First-principles data

crystal, symmetry, functional, calculated direct gap Eg^dir [eV]
rhombohedral disilicon trioxide, "R3̄c, no. 167", HSE06, 5.75